Simulation summary

alpha-quartz SiO2 [P3221], Mg on Si's site next to interstitial Na
functional: HSE06 hybrid DFT
binding energy (positive if they attract) (Mg_Si(-1) + Na_i(+1) → Mg_Si–Na_i(0)): 1.59 eV
binding energy (positive if they attract) (Mg_Si(-2) + Na_i(+1) → Mg_Si–Na_i(-1)): 2.41 eV

Cu2GaCrO4 [P-3m1], (01-11) surface, ending in half a plane of Cr over O
functional: r²SCAN+U
calculated gap at face: 1.08 eV

V4O7 [P-1], (134) surface, ending in 3 O (out of 7 O) over half a plane of V, 4 O (out of 7 O) and 7 O
functional: r2SCAN meta-GGA
surface energy: 1.22 J/m2

LSO (LSO), oxygen-site vacancy, 8f position, fractional coordinates 0.09, 0.49, 0.14, synthesis conditions most favouring the defect
functional: r²SCAN with HSE06 band edges
remark: further charges may be stable
formation energy with Fermi level in mid gap: 0.53 eV

SnMoF$_5$ [C2/c, No. 15], (010) facet, Sn-terminated, with 2 F, F, 2 F and 2 Mo beneath, from the bulk band edges
functional: HSE06 hybrid DFT
ionization energy: 5.08 eV

Mn2CoAl3 [P4/mmm], (103) surface, ending in MnAl over CoAl
functional: r2SCAN meta-GGA
moment within spheres of topmost atoms (Mn): 3.72 μB
moment within spheres of topmost atoms (Co): 0.95 μB

bismuth metasilicate [Cmc2$_1$, No. 36]
functional: r2SCAN meta-GGA
formation energy: -1.99 eV/atom

CuZn$_2$AlS$_4$ [I-42m, No. 121], lithium on the zinc site, at the chemical potential limit most favorable to the defect
functional: r²SCAN with HSE06 band edges
remark: further charges may be stable
formation energy with Fermi level at valence band top (charge 0): 0.82 eV
formation energy with Fermi level at valence band top (charge -1): 1.36 eV

monoclinic hafnium oxide, sulfur on the oxygen site neighboring an oxygen-site vacancy
functional: PBE0
remark: a level of S_O–v_O may be missing
binding energy (positive if they attract) (S_O(+2) + v_O(+2) → S_O–v_O(+4)): 0.53 eV
binding energy (positive if they attract) (S_O(0) + v_O(+2) → S_O–v_O(+2)): 1.40 eV
binding energy (positive if they attract) (S_O(0) + v_O(+1) → S_O–v_O(+1)): 0.74 eV
binding energy (positive if they attract) (S_O(0) + v_O(0) → S_O–v_O(0)): 0.33 eV
binding energy (positive if they attract) (S_O(-1) + v_O(-1) → S_O–v_O(-2)): 0.51 eV

Mo$_{0.75}$Cr$_{0.25}$Te$_2$ [P6$_3$/mmc, No. 194], configurationally random alloy
functional: r²SCAN+rVV10
volume: 25.8 Å³/atom

LiCuCO$_3$ [P2$_1$/c, No. 14], fluorine on the oxygen site, 4e (0.15, 0.24, 0.45)
functional: r²SCAN with HSE06 band edges
unpaired electrons (charge +1): 0.00
unpaired electrons (charge 0): 1
unpaired electrons (charge -1): 0.00

La$_4$PdO$_7$ [C2/m, No. 12], (20-1) facet, O-terminated, with La beneath, from the bulk band edges
functional: r2SCAN meta-GGA
ionization energy: 4.40 eV

TbRu2Ge2 [I4/mmm], (001) surface, ending in half a plane of Tb over Ge
functional: r2SCAN meta-GGA
tensile surface stress averaged over directions: 0.3 N/m

Cu2ZnSiS4 [Pmn21], Zn vacancy, in the growth that favours it most
functional: r²SCAN with HSE06 band edges
remark: further charges may be stable
formation energy with Fermi level at valence band top (charge -1): 2.18 eV
formation energy with Fermi level at valence band top (charge -2): 2.62 eV

MgAs$_4$ [P4$_1$2$_1$2, No. 92], magnesium-site vacancy, at the chemical potential limit most favorable to the defect
functional: r²SCAN with HSE06 band edges
remark: further charges may be stable
formation energy with Fermi level in mid gap: 1.55 eV

MgTiN$_2$ [R-3m, No. 166], (10-14) facet, MgTiN$_2$-terminated, with MgTiN$_2$ beneath
functional: r2SCAN meta-GGA
outer atoms move out from slab middle (N): -0.01 Å
outer atoms move out from slab middle (Mg): 0.04 Å
outer atoms move out from slab middle (Ti): -0.13 Å